{"formula": "In4IrSr", "sg": "Pmma", "xc": "PET-MAD-S 1.6 (machine-learned potential)", "volume [A^3/atom]": 24.1}
{"formula": "Ni2Mo", "sg": "Cmcm", "xc": "r²SCAN", "density of states N(E) averaged over approximately EF ± 0.2 eV [states/eV per atom]": 0.533}
{"formula": "Al2SrTe4", "sg": "P4/nbm", "case": "substitutional Mg on the Al site (MgAl) (site 2 of 2), 1 in 8", "xc": "PET-OMat-S+D3(BJ) (machine-learned potential)", "energy of substitution [eV]": -0.13}
{"formula": "GaZn3Ag4Ba2", "sg": "C222", "case": "substitutional Pt on the Ag site (PtAg) (site 1 of 3), 1 in 12", "xc": "SG4", "density of states N(E) averaged over approximately EF ± 0.4 eV [states/eV per atom]": 0.503}
{"formula": "Pt3Ru5", "sg": "Cmm2", "case": "neutral Ru vacancy (VRu) (next to 4 Pt and 8 Ru), 32-atom cell", "xc": "GGA-PBEsol", "density of states N(E) averaged over approximately EF ± 0.4 eV [states/eV per atom]": 1.174}
{"formula": "SrCsBr3", "sg": "R3c", "case": "(11-20) surface plane, 8.4 Å film", "xc": "r²SCAN", "ionization potential [eV]": 6.79}
{"formula": "Ni2Pt2CoMn", "sg": "P2/m", "case": "(001) surface plane, 12.7 Å film", "xc": "GGA-PBEsol", "density of states N(E) averaged over approximately EF ± 0.2 eV [states/eV per atom]": 1.090, "spin polarization ratio near the Fermi energy [%]": -8.26, "highest spin magnetic moment among all atomic sites [μB]": 3.300}
{"formula": "Cs2CeCl6", "sg": "P-3m1", "xc": "N12-SX", "calculated minimum direct energy gap [eV]": 3.979}
{"formula": "Al2SiTe", "sg": "I-42d", "xc": "PET-OMAD-S (machine-learned potential)", "incompressibility [GPa]": 54}
{"formula": "CuPdV2", "sg": "P4/mmm", "xc": "r2SCAN+rVV10", "density of states N(E) averaged over approximately EF ± 0.4 eV [states/eV per atom]": 0.936}
{"formula": "SnCu2GeO6", "sg": "Pmm2", "xc": "PBEsol+D3(BJ)", "remark": "doubtful: it includes the strain energy of another functional's geometry", "E_form [eV/atom]": -1.07}
{"formula": "Ca2CdBi2", "sg": "Cmc21", "case": "(100) surface, 9.5 Å film", "xc": "PBEsol+D3(BJ)", "remark": "doubtful: it includes the strain energy of another functional's geometry", "specific surface energy [J/m²]": 1.00}
{"formula": "Fe3CrTa4", "sg": "P4/mmm", "case": "neutral Fe vacancy (VFe) (site 1 of 2), 32-atom cell, from the pure elements", "xc": "GGA-PBEsol", "formation energy E_f [eV]": 1.62}
{"formula": "Bi2MnMgS4Br2", "sg": "C2/m", "xc": "PET-OMat-S (machine-learned potential)", "remark": "not the ground state; without LO-TO splitting", "highest optical phonon frequency at Γ [1/cm]": 299}
{"formula": "NbZrO4", "sg": "C2/m", "case": "neutral antisite Zr on the Nb sublattice (ZrNb), 36-atom cell", "xc": "r²SCAN", "avg. 1NN radial relaxation around the defect (+ outward, − inward) [Å]": 0.022, "largest host-atom relaxation distance [Å]": 0.233}
{"formula": "GaInSSe", "sg": "P3m1", "xc": "r2SCAN+D3(BJ)", "harmonic average of the effective mass of holes over crystal directions [m_e]": 0.367}
{"formula": "Hg6Mg2SeSTe6", "sg": "Pm", "xc": "GGA-PBEsol", "MgHg3SeTe3–MgHg3STe3 mixing energy (R3m endmembers as reference) [meV atom⁻¹]": -0.981}
{"formula": "Ga2AuPd2", "sg": "P4/mbm", "case": "substitutional Cu on the Au site (CuAu), 1 in 6", "xc": "BEEF-vdW", "remark": "doubtful: it includes the strain energy of another functional's geometry", "energy of substitution [eV]": 0.32}
{"formula": "Ca2ZrPt3Ge4", "sg": "P-4m2", "case": "As substituting for Ge (site 2 of 3), 25% As", "xc": "MS-B86bl", "density of states N(E) averaged over approximately EF ± 0.4 eV [states/eV per atom]": 0.415}
{"formula": "VPt3", "sg": "P63/mmc", "observed": "VPt3 (phase not stated): ordered moment 1 μB (for V, 1.7 K, atomically ordered)", "xc": "TM", "density of states N(E) averaged over approximately EF ± 0.2 eV [states/eV per atom]": 0.914, "spin polarization ratio near the Fermi energy [%]": 36.31, "highest spin magnetic moment among all atomic sites [μB]": 0.913}
{"formula": "AlIn2ScN4", "sg": "R3m", "xc": "GGA-PBEsol", "remark": "doubtful", "harmonic average of the effective mass of holes over crystal directions [m_e]": 0.604}
{"formula": "Co8Pt3", "sg": "C2/m", "case": "(100) surface, 7.8 Å film", "xc": "r²SCAN", "specific surface energy [J/m²]": 2.40}
{"formula": "Sc8Se6Te5S", "sg": "Pm", "xc": "MACE-MPA-0+D3(BJ) (machine-learned potential)", "E_form [eV/atom]": -1.49}
{"formula": "NiPdCo4", "sg": "P-6m2", "case": "(11-20) surface plane, 5.1 Å film", "xc": "GGA-PBEsol", "specific surface energy [J/m²]": 2.54}
{"formula": "NiCo2Fe13", "sg": "P4/mmm", "case": "substitutional Mn on the Co site (MnCo) (site 1 of 2), 1 in 4", "xc": "r²SCAN", "lattice parameter a [Å]": 5.720, "lattice parameter c [Å]": 5.700, "⟨dNN⟩ (dopant site, 8-fold coordination) [Å]": 2.525, "ΔV_atom/V_atom [%]": 0.904}
{"formula": "CuPdPtFe", "sg": "I-4m2", "xc": "GGA-PBEsol", "density of states N(E) averaged over approximately EF ± 0.4 eV [states/eV per atom]": 0.561, "spin polarization ratio near the Fermi energy [%]": -41.73, "highest spin magnetic moment among all atomic sites [μB]": 3.187}
{"formula": "Mo3Ta3C4N2", "sg": "P2", "xc": "HSE", "volume [A^3/atom]": 10.5}
{"formula": "TaSiTe", "sg": "P4/nmm", "case": "neutral Si vacancy (VSi), 24-atom cell", "xc": "LDA", "density of states N(E) averaged over approximately EF ± 0.4 eV [states/eV per atom]": 0.517}
{"formula": "GaAl7In2Au6Ca4", "sg": "I-42m", "xc": "PET-OMat-S (machine-learned potential)", "incompressibility [GPa]": 71}
{"formula": "Ir7Ru9", "sg": "P3m1", "case": "substitutional Pd on the Ru site (PdRu) (site 7 of 9), 11.1% Pd", "xc": "GGA-PBEsol", "density of states N(E) averaged over approximately EF ± 0.4 eV [states/eV per atom]": 0.955}
{"formula": "ZrSnS3Se", "sg": "C2/m", "case": "neutral Zr vacancy, 24-atom cell, from the pure elements", "xc": "HSE", "remark": "doubtful: it includes the strain energy of another functional's geometry", "formation energy E_f [eV]": 7.73}
{"formula": "Ga4AsBi3", "sg": "P-43m", "case": "neutral Bi-on-As antisite, 32-atom cell", "xc": "r²SCAN", "density of states N(E) averaged over approximately EF ± 0.4 eV [states/eV per atom]": 0.056}